## silicon at the coincidence-lattice interface of molybdenum (110) with the (0001) face of β-phase Si₃N₄, solute coverage 1 atom per 1.05 nm², 15:2 coincidence cell, 19.5° rotation, Si₃N₄ strained 3.6% and 1.5%
r2SCAN results
remark: this method missed its lab check; an idealized interface, with no sites tried inside the Si3N4; the fracture surfaces are metastable; the parted face has a broken bond, near which the guest sits; includes a transfer of charge that parted faces wouldn't have
free-surface minus interface segregation energy per solute atom (Rice-Wang, negative = embrittling), with the solute on the Si₃N₄ fracture surface: -0.44 eV
ΔW_sep/A, solute on the Si₃N₄ fracture surface: -0.07 J/m2

## gaseous Cr(C6H6)(CO)2, name: (benzene)dicarbonylchromium
binary-encounter-Bethe (BEB) theory on G0W0 levels//ωB97X-D3(BJ) results
remark: not checked against measurements; a ground state's spin is unsure
total electron impact ionisation cross-section at 50 eV: 23.3 Å²
total electron impact ionisation cross-section at 70 eV: 25.0 Å²
total electron impact ionisation cross-section at 100 eV: 24.8 Å²
total electron impact ionisation cross-section at 200 eV: 20.4 Å²
total electron impact ionisation cross-section at 500 eV: 12.4 Å²
total electron impact ionisation cross-section at 1000 eV: 7.61 Å²

## monoclinic HfO₂, Se substitutional on O, threefold-coordinated O site, neutral charge state, Se relaxed off-site, defect concentration 1 × 10²⁰ cm⁻³, directionally averaged
PBEsol (partly with r²SCAN force constants) + T-matrix and Boltzmann transport results
remark: the same calculation in r2SCAN missed its lab check; the host's anharmonic force constants fit less well than usual
phonon thermal conductivity degradation (T = 300 K): 20 %
excess thermal resistivity at 300 K: 19 m K/kW

## CC(O)CHC(CF₂)O adsorbed on θ-CuAl₂(101) (Al/Cu-terminated)
optB88-vdW//rev-vdW-DF2 results
remark: the same calculation in rev-vdW-DF2 missed its lab check
formation energy referenced to gas-phase CH₄, H₂O, HF and H₂: 7.04 eV

## cubic Dy₂O₃, Ru interstitial defect
G0W0 from r²SCAN + r²SCAN relaxation energies results
remark: a lower state may be missing; less sure for a partly filled d or f shell; an unsure finite-size correction; the host's gap may be too narrow; not converged with the cell's size; not checked against measurements
triple donor level (2+/3+) above Ev: 1.65 eV

## O monovacancy near the interface of Al₂O₃-capped, As-terminated GaAs(001), 2.5 Å into the amorphous Al2O3 from interface 1, the upper As-terminated (001) face of GaAs against Al2O3, total charge +1, reaction: H in the O vacancy → the vacancy + H on a nearby anion
HSE06 results
remark: one path at one site in one model; not checked against measurements
activation energy of the forward reaction: 2.11 eV

## first transition state in the aqueous cleavage of the Ge-H bond of GeH2(GeH3)-H (a cluster model of germanium) by NH2O⁻, 3 further explicit waters, etchant at 1 mol/L, associative path; at this point: Ge-O forms and H transfer
B3LYP-D4/C-PCM results
Ge(central)–H(leaving) bond length: 1.553 Å
imaginary frequency (absolute value): 58 cm-1
Ge-O distance (forming bond): 2.095 Å
angle between the forming bond and the leaving-group bond: 82 deg

## 3C-SiC, defect pair of a P substitutional on Si and a Si vacancy, 3C polytype, charge -1, spin 1, about Cs symmetry, nucleus: Si with 4 C at 1.82 to 1.91 Å, 3.67 Å from the atom with the most spin
DD-PBE0 on HSE06 geometries results
remark: the isotropic part lacks core polarization
²⁹Si isotropic hyperfine coupling constant: 11.6 MHz
²⁹Si anisotropic HFCC A_aniso (A∥ = A_iso + 2A_aniso): 0.08 MHz

## gaseous GaMe2(OPh), name: dimethyl(phenoxo)gallium
binary-encounter-Bethe (BEB) theory on Hartree-Fock orbitals with an ωB97M-V threshold results
remark: this method missed its lab check
maximum total electron ionization cross section σ_max: 22.5 Å²

## (001) SnF₄, ligand transfer F* + SiCl3(CH3) → Cl* + SiFCl2(CH3), which hands Cl to a top Sn atom (originally bonded to 6 F), A = 1.65 nm² per surface cell
HSE06-D3(BJ)//r²SCAN+rVV10 results
remark: r2SCAN+rVV10 missed its lab check on barriers
energy barrier from the adsorbed state: 0.95 eV
TS energy relative to separated reactants: 0.59 eV
Ea,rev (from the adsorbed products): 1.87 eV
overall energy barrier, desorption included (largest energy rise from any state to any later state): 0.95 eV

## hydroxyl-terminated wurtzite ZnO(0001) with bridging OH at a surface density of 5.6 nm⁻², Cl atom (bonded to Hf, and to Zn of the surface; one of 3 alike) of intact adsorbed HfCl4, θ = 0.92 nm⁻²
r²SCAN+rVV10 results
remark: the slab has an unscreened polarization field; a bond of the surface opens
interatomic distance between bonded Cl and Hf atoms: 2.54 Å
Cl–Zn bond length to the surface: 2.41 Å
height h above the top non-H atom of the adsorbate-free slab: 1.0 Å

## hydrolysis of the Si–Ge bond in the SiGe cluster model Si(OH)₃-Ge(GeH₃)₃ by H2O in aqueous solution, associative route in pure H₂O, 3 explicit waters in addition to the reactants
ωB97M-V/SMD//B3LYP-D4 results
remark: this method missed its lab check; ωB97M-V's barriers for Ge and SiGe are far above those from measured etch rates
effective activation Gibbs energy at 25 °C (maximum rise above the lowest preceding minimum, reactants included): 61.0 kJ/mol
log10(k_Eyring/s⁻¹) per bond at 25 °C in pure water: 2.1